DFT results

vdW-DF2 predicts that RuCp2 adsorbed on bare W(110) (coverage 0.88 per nm², intact) (remark: the same calculation in r2SCAN+rVV10 missed its lab check; partly dissociated, with a bond stretched by over 18%) has a binding energy to the surface (negative if bound) of -2.23 eV.